Calculated properties

| crystal | system | functional | remark | energy of the heaped or upright form less the flat-lying form [eV] |
|---|---|---|---|---|
| supported Al_4 cluster on bare β-phase Mo2N(001) | unreacted on the surface | RPBE | the same calculation in r2SCAN+rVV10 missed its lab check | 0.84 |